Computed values

Sc8RhPt2 (C2/m) | DFT (r2SCAN) | reflectance (450 nm) 38 % | reflectance (550 nm) 47 % | reflectance (633 nm) 51 % | reflectance (650 nm) 51 %
ordered Mg0.5Zn0.5Ag (No. 44) | DFT (r2SCAN) | reflectance (450 nm) 77 % | reflectance (550 nm) 70 % | reflectance (633 nm) 76 % | reflectance (650 nm) 78 %
AuCuPd (No. 63) | DFT (r2SCAN) | reflectance (450 nm) 57 % | reflectance (550 nm) 59 % | reflectance (633 nm) 62 % | reflectance (650 nm) 62 %
ScZrSi (P4/nmm) | DFT (r2SCAN) | reflectance (450 nm) 52 % | reflectance (550 nm) 54 % | reflectance (633 nm) 49 % | reflectance (650 nm) 49 %
AgPt5Fe4 (No. 123) | DFT (r2SCAN) | reflectance (450 nm) 59 % | reflectance (550 nm) 60 % | reflectance (633 nm) 58 % | reflectance (650 nm) 59 %
Al2Mg9Ba (No. 141) | DFT (r2SCAN) | reflectance (450 nm) 80 % | reflectance (550 nm) 77 % | reflectance (633 nm) 76 % | reflectance (650 nm) 75 %
La2RhZn3Ge4 (P-4m2) | DFT (r2SCAN) | reflectance (450 nm) 53 % | reflectance (550 nm) 60 % | reflectance (633 nm) 62 % | reflectance (650 nm) 61 %
AlAu3Ca2Ge4 (No. 115) | DFT (r2SCAN) | reflectance (450 nm) 48 % | reflectance (550 nm) 47 % | reflectance (633 nm) 50 % | reflectance (650 nm) 50 %
AgSbTe2 (P4/mmm) | r²SCAN+rVV10 | reflectance (450 nm) 61 % | reflectance (550 nm) 81 % | reflectance (633 nm) 84 % | reflectance (650 nm) 85 %
Al3Pd2Sc3 (No. 189) | DFT (r2SCAN) | reflectance (450 nm) 53 % | reflectance (550 nm) 58 % | reflectance (633 nm) 58 % | reflectance (650 nm) 58 %
Sn4NiSr (No. 63) | DFT (r2SCAN) | reflectance (450 nm) 64 % | reflectance (550 nm) 65 % | reflectance (633 nm) 69 % | reflectance (650 nm) 70 %
Al2Ga2Ag7 (No. 44) | DFT (r2SCAN) | reflectance (450 nm) 63 % | reflectance (550 nm) 62 % | reflectance (633 nm) 63 % | reflectance (650 nm) 64 %